First-principles data

[GGA-PBEsol] TaAlPb2O6 in Fm-3m, external pressure of 1.5 GPa: lowest ω_opt(Γ) (< 0 if imaginary) = 21.71 cm^-1